Th3AsN3 (space group No. 148) | r2SCAN | ε_∞ (r2SCAN) 8.91